| formula | space group | system | functional | remark | result |
|---|---|---|---|---|---|
| (2×2)-O/Ru(0001), 0.25 ML in hcp hollow sites | - | band of the rock of CH3 bonded to N (mixed with the antisymmetric N-C stretch of CH3 bonded to N; the 2nd highest in wavenumber of 3 such; 2 modes per cell) at the reacting site after the step SiMe3(NMe2) → SiMe3* + NMe2*, cell covering 1.0 square nanometres | DFT (PBEsol) | not checked against measurements; the product may have lower forms | infrared intensity (per cell, field normal to the surface) 0.9 km/mol |
| NiAl | Pm-3m | Cd migration by the vacancy mechanism, on Ni's site, paired with a vacancy of Ni | RPBE on r2SCAN geometries | not checked against measurements | solute-vacancy binding energy (positive if they attract) 0.12 eV |
| H-terminated Ge(100)-(2×1) (one H per dimer atom) | - | band of the antisymmetric C-H stretch of CH3 bonded to N (one mode per cell) at the reacting site after the step Ge-H* + Hf(NEtMe)4 → Ge-NEtMe* + HfH(NEtMe)3, cell covering 1.3 square nanometres | DFT (PBEsol) | the product may have lower forms | harmonic wavenumber 3003 cm-1 |
| diamond cubic silicon | - | tin at a substitutional site neighboring a nitrogen interstitial (Sn_Si–N_i), total spin moment of 1 μB in the 0 charge state and 0 μB in the -1 charge state, with a metastable structure in the 0 charge state | HSE06 hybrid DFT | such values missed their lab check | relaxation energy (charge 0, from the geometry of charge -1) 0.24 eV; Huang Rhys factor (charge 0, from the geometry of charge -1) 13; effective phonon energy (charge 0, along the 0/-1 configuration coordinate) 18 meV; relaxation energy (charge -1, from the geometry of charge 0) 0.19 eV; Huang Rhys factor (charge -1, from the geometry of charge 0) 9.6; effective phonon energy (charge -1, along the 0/-1 configuration coordinate) 20 meV |
| wurtzite zinc oxide | - | zinc-site rhodium (Rh_Zn), charge q = 0, 2S = 3, n_def = 1×10²⁰ cm⁻³, direction-averaged | r2SCAN + T-matrix and Boltzmann transport | this method missed its lab check; leaves out scattering by the defect's spin or reorientation | lattice thermal conductivity at 300 K (free paths limited by boundaries to 20 nm) 9.47 W/(m K); lattice thermal conductivity at 300 K (free paths limited by boundaries to 100 nm) 16.4 W/(m K); lattice thermal conductivity at 300 K (free paths limited by boundaries to 1000 nm) 23.6 W/(m K) |
| amorphous indium zinc oxide with an atomic In:Zn ratio of 1:2 | - | O atom (bonded to 1 In and 3 Zn; 2.60 Å from the defect) at interstitial H (charge -1; as a hydroxyl; nearest metals Zn at 2.5 Å, Zn at 2.7 Å, In at 2.8 Å, Zn at 2.8 Å and In at 3.1 Å) | LAK on r2SCAN geometries | such values missed their lab check; a learned potential made the glass; it may ionize in a larger cell; metals trap two of the electrons, and in HSE06 such forms are almost never as stable as charge +1; includes a lasting rearrangement of the glass | quadrupole coupling C_Q of ¹⁷O 4.11 MHz |
| Co impurity at the coincidence interface of (111)-oriented Ir and (0001)-oriented Ti | - | 1 solute per 1.02 nm², 16:13 surface unit cell match, twist angle 13.9°, Ti strain 2.7% and 2.7% | r2SCAN meta-GGA | this method missed its lab check; an idealized interface, with no sites tried inside the Ti; the interface's composition is only metastable; a lower structure may exist; the conductor would break within itself first | Rice-Wang change in the work of separation per solute atom (negative if embrittling) (solute on the Ti fracture surface) 0.24 eV; change in the work of separation per area (solute on the Ti fracture surface) 0.04 J/m² |
| hydroxylated monoclinic HfO2(-111), with 2.3 terminal OH and 2.3 bridging OH per nm² | - | surface O atom (bonded to 3 Hf, and to Si of the adsorbate; 1.4 Å below the adsorbate-free surface's top heavy atom) beside the adsorbed product of the step O-H* + SiH3(NSi2H6) → O-SiH3* + disilazane, coverage 0.76 per nm² | r2SCAN on r2SCAN+rVV10 geometries | the product may have lower forms | Bader charge of O (ground state) -1.50 e; Bader charge of O (with the core hole, counting its charge) -0.91 e |
| Zr(CH3)Cp adsorbed on Al-terminated D023-ZrAl3(110) | - | - | optB88-vdW//rev-vdW-DF2 | the same calculation in rev-vdW-DF2 missed its lab check | formation energy (against Zr(s), CH4(g) and H2(g)) 3.77 eV |
| SiH2I adsorbed on the Si-terminated NbSi2(10-12) surface pre-covered by 9.1 Cl nm⁻² | - | 1.53 nm² of surface per periodic cell | rev-vdW-DF2 | this method missed its lab check on clean surfaces; the surface itself rearranges; the layer rearranges into a higher form than its reference, and a lower one may exist; a bond is so stretched that an adsorbate may be little more than its pieces; the layer has a lower arrangement that the search missed; the search may have missed a lower arrangement of the layer; may include a further rebuilding of the surface; the clean surface was searched harder than the layer | change in adsorption energy from the clean surface (positive if weaker) 1.13 eV |
| F on O's site in amorphous In-Ga-Zn oxide (In:Ga:Zn = 1:4:1) | - | at an O site originally bonded to Ga at 1.87 Å, Ga at 2.10 Å, In at 2.18 Å | DD-PBE0 | a learned potential made the glass; not checked against measurements; one site in one model | Fermi level, counted upwards from the conduction band minimum, at which the ion takes two electrons and parts into a neutral O vacancy and a distant ion (charge +1) 0.53 eV |
| α-cristobalite SiO2(101) with 4.9 single silanols per nm² | - | surface O atom (bonded to H and Si, and to Zr of the adsorbate; level with the adsorbate-free surface's top heavy atom) beside the adsorbed product of the step O-Zr(NEtMe)3* + NH3 → O-Zr(NH2)(NEtMe)2* + HNEtMe (earlier: Zr(NEtMe)4 binds at O-H and loses NEtMe as HNEtMe), coverage 0.61 per nm² | PBEsol ΔSCF on r2SCAN+rVV10 geometries | its lab check passed, but had no case like this; the product may have lower forms | core-level O 1s binding energy (from the vacuum level of the adsorbate-free surface, calibrated to one measured line) 538.86 eV; core-level O 1s binding-energy shift (relative to the substrate's own line) 0.92 eV |